DFT results

HSE06 ΔSCF on r2SCAN+rVV10 geometries predicts that a C atom (bonded to 3 H and Al; C-Al 1.97 Å) of intact adsorbed AlMe2Cl on amorphous HfO2 surface at a coverage of 6.7 F atoms per nm² (coverage 0.84 per nm²) (remark: not checked against measurements; one small patch, and a learned potential made the glass; the surface is metastable, as it has a lower form) has a ΔEB(C 1s) relative to gaseous Me2AlCl (reference C bound to 3 H and Al) of -1.16 eV.

PBEsol ΔSCF on r2SCAN+rVV10 geometries predicts that a C atom (in C9H23HfN2O; bonded to 3 H and N; 3.9 Å above the adsorbate-free surface's top heavy atom) of the adsorbed product of the step O-Hf(NEtMe)3* + iPrOH → O-Hf(NEtMe)2(OiPr)* + HNEtMe (earlier: Hf(NEtMe)4 binds at O-H and loses NEtMe as HNEtMe) on (101)-oriented α-cristobalite SiO2 with a single-silanol surface concentration of 4.9 × 10¹⁴ cm⁻² (coverage 0.61 per nm²) (remark: not checked against measurements; the product may have lower forms) has a core-level shift of C 1s, referenced to C bonded to 3 H and N in isolated Hf(NEtMe)4, mean of 4 such atoms of -0.18 eV.